atomic O adsorbed on Ir(211) precovered with 1.6 hfac per nm² (1.82 nm² cell, hfac: hexafluoroacetylacetonate) was studied in r²SCAN+rVV10//rev-vdW-DF2 (remark: the same calculation in rev-vdW-DF2 missed its lab check on clean surfaces), where its formation energy (against H2O(g) and H2(g)) equals 0.05 eV.
an As vacancy in the interfacial region between Al$_2$O$_3$ and the Ga-terminated GaAs(001) substrate (1.7 Å into the GaAs from interface 1, the upper cation-terminated (001) face of GaAs against Al2O3, at a site bonded to 4 Ga, Fermi level at the VBM of GaAs, against grey As) was studied in DFT (r2SCAN) (remark: one site in one model; the defect moves or rebonds away from this site; not checked against measurements), where its formation energy (charge -2) equals 4.81 eV and its formation energy (charge -3) equals 5.30 eV.
Within r²SCAN+rVV10//rev-vdW-DF2, Ru(CH$_3$)F$_4$ on the Al/Ru-terminated (110) surface of RuAl (remark: the same calculation in rev-vdW-DF2 missed its lab check; some starts fell apart, so it may be short-lived; the slab's lower magnetic state isn't used) is found to have a formation energy (against Ru(s), CH4(g), HF(g) and H2(g)) of -0.90 eV.
interstitial molecular O$_2$ in amorphous indium zinc oxide (In:Zn = 1:1) (at a site beside a void where it rests at charge 0 as a triplet O2 molecule, with O bonded to In at 2.58 Å, and O bonded to Zn at 2.19 Å, Fermi level at the conduction band minimum, against O2 gas) was studied in HSE06 (relaxed in HSE06) (remark: a learned potential made the glass; not checked against measurements, and a related check on crystals missed; without dispersion; one site in one model; includes a lasting rearrangement of the glass), where its formation energy (charge -1) equals 1.00 eV.
Within rev-vdW-DF2, Al(C$_2$H$_5$)$_2$ on Al-terminated Ni$_2$Al$_3$(10$\bar{1}$1) (remark: this method missed its lab check) is found to have a formation energy (against Al(s), CH4(g) and H2(g)) of 1.80 eV.
an O vacancy near the interface of HfO2/SiO2 on Si(001) (model 2) (3.7 Å into the amorphous HfO2 from interface 3, the second interface of SiO2 with HfO2, at a site bonded to 3 Hf, Fermi level at the VBM of Si, against O2 molecules) was studied in hybrid DFT (HSE06) (remark: one site in one model; a lower structure may be missing; not checked against measurements), where its formation energy (charge +2) equals 3.70 eV.
Within HISS, an interstitial O2 molecule in amorphous In-Ga-Zn oxide (In:Ga:Zn = 2:1:3) (at a site beside a void where it rests at charge 0 as a triplet O2 molecule, with O bonded to no metal, and O bonded to Zn at 2.39 Å, Fermi level at the conduction band minimum, against O2 gas) (remark: a learned potential made the glass; not checked against measurements, and a related check on crystals missed; without dispersion; one site in one model; includes a lasting rearrangement of the glass) is found to have a formation energy (charge 0) of 1.57 eV and a formation energy (charge -1) of 0.22 eV.
interstitial oxygen near the 4H-SiC(11$\bar{2}$0)/SiO$_2$ interface (3.5 Å into the amorphous SiO2 from interface 1, bonded to 1 O + 1 Si at charge +1, bonded to 2 Si at charge -2, Fermi level at the VBM of 4H-SiC, against O2 molecules) was studied in DFT (r2SCAN) (remark: one site in one model; not converged with the cell's size; not checked against measurements), where its formation energy (charge +1) equals 2.99 eV and its formation energy (charge 0) equals 1.48 eV.
Within DD-PBE0, H interstitial in an amorphous In-Mg mixed oxide (In:Mg = 5:1 by moles of metal) (mean over sites, Fermi level at the conduction band minimum, against ½H$_2$) (remark: a learned potential made the glass; not checked against measurements; some of its traps are shallow in r2SCAN, and may ionise in a larger cell) is found to have a formation energy (charge -1) of 0.69 eV.
NH adsorbed on Ru(10-15) precovered with 8.9 NH per nm² (1.35 nm² cell) was studied in RPBE//rev-vdW-DF2 (remark: the same calculation in rev-vdW-DF2 missed its lab check on clean surfaces; the layer rearranges into a higher form than its reference, and a lower one may exist), where its formation energy (against NH3(g) and H2(g)) equals 1.35 eV and its change in adsorption energy from the clean surface (positive if weaker) equals 1.56 eV.
an Al vacancy near the interface of a SiO$_2$ layer on the polar faces of Al$_{0.25}$Ga$_{0.75}$N (5.8 Å into the Al0.25Ga0.75N from interface 1, the metal face, (0001), of Al0.25Ga0.75N against SiO2, at a site bonded to 4 N, Fermi level at the VBM of Al0.25Ga0.75N, against fcc Al) was studied in DFT (r2SCAN) (remark: one site in one model; the defect moves or rebonds away from this site; not converged with the cell's size; not checked against measurements), where its formation energy (charge +2) equals 8.67 eV.
SiH$_3$SiHSiH$_3$ adsorbed on the Si-terminated (111) face of CoSi$_2$ after preadsorption of 1.8 PF$_3$ species per nm² (1.12 nm² surface supercell) was studied in RPBE//rev-vdW-DF2 (remark: the same calculation in rev-vdW-DF2 missed its lab check on clean surfaces; an adsorbed state may be short-lived), where its formation energy (against SiH4(g) and H2(g)) equals 0.02 eV.
a near-interface Ga vacancy, SiO$_2$ on the polar faces of GaN (1.2 Å into the GaN from interface 2, the N face, (000-1), of GaN against SiO2, at a site bonded to 4 N, Fermi level at the VBM of GaN, against α-Ga) was studied in hybrid DFT (HSE06) (remark: one site in one model; includes a wider rearrangement of the stack; not converged with the cell's size; a hybrid's energy for a metal is a doubtful reference; not checked against measurements), where its formation energy (charge +4) equals 1.75 eV, its formation energy (charge +3) equals 1.26 eV, its formation energy (charge +2) equals 2.34 eV, its formation energy (charge +1) equals 3.80 eV and its formation energy (charge 0) equals 5.39 eV.
Within rev-vdW-DF2, O* on Si-terminated tetragonal WSi$_2$(112) with additional Si preadsorbed at a coverage of 14.5 nm⁻² (1.24 nm² surface supercell) (remark: this method missed its lab check on clean surfaces; the surface itself rearranges; the layer rearranges into a lower form than its reference; an adsorbed state may be short-lived; the search may have missed a lower arrangement of the layer) is found to have a formation energy (against H2O(g) and H2(g)) of -1.55 eV and a change in adsorption energy from the clean surface (positive if weaker) of -0.60 eV.
an adsorbed hydrogen atom on a molybdenum (110) surface already bearing 2.3 acetylacetonate groups per square nanometer (1.75 nm² cell, acac: acetylacetonate) was studied in RPBE//rev-vdW-DF2 (remark: the same calculation in rev-vdW-DF2 missed its lab check on clean surfaces; the layer has a lower arrangement that the search missed), where its formation energy (against H2(g)) equals -0.41 eV.
Hf(HF)(NH)F on the Hf/N-terminated (100) surface of HfN was studied in r²SCAN+rVV10//rev-vdW-DF2 (remark: the same calculation in rev-vdW-DF2 missed its lab check; some starts fell apart, so it may be short-lived), where its formation energy (against Hf(s), HF(g), NH3(g) and H2(g)) equals -4.36 eV.